PET-OMat-S (machine-learned potential) run on Pb3Ca [Pm-3m], neutral Ca(Pb), 32-atom simulation cell, Ca-rich chemical potentials finished: E_form = -1.04 eV